DFT results

[r²SCAN+rVV10] Sr3EuO4 (Cmmm): formation energy from the elements = -3.04 eV/atom